Simulation summary

| Crystal | Symmetry | Theory | Result |
|---|---|---|---|
| ZrWMo14 | Cmmm | r²SCAN | colour CIELAB (L*) 82; colour CIELAB (a*) 0.00; colour CIELAB (b*) 0.00; colour CIELAB (C*) 0.00 |
| La2Co4GaGe3 | P-4m2 | r²SCAN | states at the Fermi level per eV per atom of its element (La 5d) 0.64; states at the Fermi level per eV per atom of its element (La 4f) 0.099; states at the Fermi level per eV per atom of its element (Co 3d) 0.87; states at the Fermi level per eV per atom of its element (Ga 4s) 0.031; states at the Fermi level per eV per atom of its element (Ga 4p) 0.45; states at the Fermi level per eV per atom of its element (Ge 4s) 0.030 |
| CoBe3 | I4/mmm | r²SCAN | volume 8.3 Å³ per atom |
| RaMnO3 | P63/mmc | r2SCAN+U | volume 14.5 Å³ per atom |